[DD-PBE0 on HSE06 geometries] wurtzite GaN (P63mc), Mg on Ga's site next to Zn on Ga's site, charge -1, spin 1/2, about C1 symmetry, nucleus: Ga with 4 N at 1.93 to 1.95 Å, 3.64 Å from the atom with the most spin: quadrupole coupling eQVzz/h of ⁶⁹Ga = -5.27 MHz, net spin on the atom (in its Voronoi cell) = -0.002 electrons
[r²SCAN on HSE06 geometries] β-gallium sesquioxide (C2/m, no. 12), C on the O site next to interstitial Li, charge 0, spin 1/2, on the O site with 4 Ga at a mean 2.01 Å, about C1 symmetry, nucleus: Ga with 5 O at 1.95 to 2.17 Å and 1 C at 2.05 Å, 2.05 Å from the atom with the most spin (remark: this charge is never the stable one): quadrupole coupling eQVzz/h of ⁶⁹Ga = -35.0 MHz, net spin on the atom (in its Voronoi cell) = 0.019 electrons